Calculated properties

the aqueous cleavage of the Si-O bond of SiF3-OPO(OH)2 (a cluster model of phosphosilicate glass) by water (helped by H3PO4) (3 further explicit waters, etchant at 1 mol/L, associative path) was studied in ωB97M-V/SMD//B3LYP-D4 (remark: this method missed its lab check; the change with temperature is unreliable), where its Gibbs energy barrier at 80 °C (largest rise from the reactants or any minimum reached first, even off the path) equals 44.9 kJ/mol, its log10 of the Eyring rate per bond in s⁻¹ (80 °C, 1 mol/L of etchant) equals 6.2, its Gibbs energy barrier at 160 °C (largest rise from the reactants or any minimum reached first, even off the path) equals 47.0 kJ/mol and its log10 of the Eyring rate per bond in s⁻¹ (160 °C, 1 mol/L of etchant) equals 7.3. Within ωB97M-V/SMD//B3LYP-D4, the aqueous cleavage of the Si-H bond of Si(CH3)3-H (a cluster model of hydrogen-rich SiC or SiCO) by water (model with 3 extra explicit waters, reacting directly in pure water without forming an adduct) (remark: this method missed its lab check; the change with temperature is unreliable) is found to have a Gibbs energy barrier at 80 °C (largest rise from the reactants or any minimum reached first) of 170.8 kJ/mol, a log10 of the Eyring rate per bond in s⁻¹ (80 °C, in pure water) of -12.4, a Gibbs energy barrier at 160 °C (largest rise from the reactants or any minimum reached first) of 180.5 kJ/mol and a log10 of the Eyring rate per bond in s⁻¹ (160 °C, in pure water) of -8.8. Within ωB97M-V/SMD//B3LYP-D4, the aqueous cleavage of the In-As bond of In(OH)2(H2O)-AsH2 (a cluster model of InAs) by HF (4 further explicit waters, etchant at 1 mol/L, a path on which the metal first binds the new group) (remark: this method missed its lab check; the change with temperature is unreliable; the metal has fewer neighbors than in many solids, so may react far more easily than its film; the metal may hold too few waters; ωB97M-V's barriers on metals are below measured ones) is found to have a Gibbs energy barrier at 80 °C (largest rise from the reactants or any minimum reached first, even off the path) of 100.9 kJ/mol and a log10 of the Eyring rate per bond in s⁻¹ (80 °C, 1 mol/L of etchant) of -2.1. the aqueous reaction SiF3-N(SiH3)2 + HF2⁻ (Si–N scission, SiN_x cluster model) (extra explicit waters: 2, etchant: 1 M, mechanism: associative) was studied in ωB97M-V/SMD//B3LYP-D4 (remark: this method missed its lab check; the change with temperature is unreliable; ωB97M-V's Si-N barriers are far below those from measured etch rates), where its Gibbs energy barrier at 80 °C (largest rise from the reactants or any minimum reached first) equals 39.4 kJ/mol and its log10 of the Eyring rate per bond in s⁻¹ (80 °C, 1 mol/L of etchant) equals 7.0.